{"formula": "GePdTi", "sg": "No. 189", "case": "(101̄0) surface, film 7.6 angstroms in thickness", "xc": "DFT (PBE)", "remark": "doubtful: it includes the strain energy of another functional's geometry", "surface energy γ [J/m^2]": 1.50}
{"formula": "ordered W₀.₂Mo₀.₈", "sg": "No. 69", "case": "(010) surface, film 4.4 angstroms in thickness", "xc": "MACE-MPA-0 (machine-learned potential)", "surface energy γ [J/m^2]": 2.64}
{"formula": "Ag₂CuSn", "sg": "No. 11", "case": "(100) surface, film 4.9 angstroms in thickness", "xc": "DFT (PBE)", "remark": "doubtful: it includes the strain energy of another functional's geometry", "surface energy γ [J/m^2]": 0.72}
{"formula": "Ag₃Pd", "sg": "No. 187", "case": "(112̄0) surface, film 7.1 angstroms in thickness", "xc": "DFT (PBE)", "remark": "doubtful: it includes the strain energy of another functional's geometry", "surface energy γ [J/m^2]": 1.11}
{"formula": "B₂CoFeNi₂", "sg": "No. 42", "case": "(110) surface, film 5.4 angstroms in thickness", "xc": "SevenNet-0 (machine-learned potential)", "surface energy γ [J/m^2]": 2.32}
{"formula": "thortveitite-type O₇Sc₂Si₂", "case": "(110) surface, film 15.1 angstroms in thickness", "xc": "rigid-ion Morse (force field)", "surface energy γ [J/m^2]": 1.17}
{"formula": "Cu₂MgTi", "sg": "No. 123", "case": "(110) surface, film 6.6 angstroms in thickness", "xc": "DFT (PBE)", "surface energy γ [J/m^2]": 1.37}
{"formula": "C54-Si₂Ti", "case": "(001) surface, film 10.6 angstroms in thickness", "xc": "AM05", "remark": "doubtful: it includes the strain energy of another functional's geometry", "surface energy γ [J/m^2]": 2.21}
{"formula": "CuIr", "sg": "No. 166", "case": "(112̄0) surface, film 8.0 angstroms in thickness", "xc": "r2SCAN+rVV10", "remark": "doubtful: it includes the strain energy of another functional's geometry", "surface energy γ [J/m^2]": 2.81}
{"formula": "NiPtSi", "sg": "No. 156", "case": "(112̄0) surface, film 5.8 angstroms in thickness", "xc": "PET-OMat-S (machine-learned potential)", "surface energy γ [J/m^2]": 1.61}
{"formula": "GaMgY", "sg": "No. 189", "case": "(101̄0) surface, film 6.2 angstroms in thickness", "xc": "DFT (r2SCAN)", "remark": "doubtful: it includes the strain energy of another functional's geometry", "surface energy γ [J/m^2]": 1.46}
{"formula": "BeHg₂Te₅Zn₂", "sg": "No. 160", "case": "(112̄0) surface, film 4.4 angstroms in thickness", "xc": "PET-MAD-S 1.6+D3(BJ) (machine-learned potential)", "surface energy γ [J/m^2]": 0.31}
{"formula": "AsGa₃Sb₂", "sg": "No. 119", "case": "(100) surface, film 8.5 angstroms in thickness", "xc": "DFT-LDA", "remark": "doubtful: it includes the strain energy of another functional's geometry", "surface energy γ [J/m^2]": 0.67}
{"formula": "MoAl12", "sg": "Im-3", "case": "(001) surface, 11.4 Å film", "xc": "DFT-LDA", "remark": "doubtful: it includes the strain energy of another functional's geometry", "surface energy γ [J/m^2]": 1.36}
{"formula": "B₂NP", "sg": "No. 160", "case": "(112̄0) surface, film 10.1 angstroms in thickness", "xc": "DFT-LDA", "remark": "doubtful: it includes the strain energy of another functional's geometry", "surface energy γ [J/m^2]": 0.77}
{"formula": "NiZr₂", "sg": "No. 140", "case": "(101) surface, film 8.0 angstroms in thickness", "xc": "DFT (PBEsol)", "surface energy γ [J/m^2]": 1.98}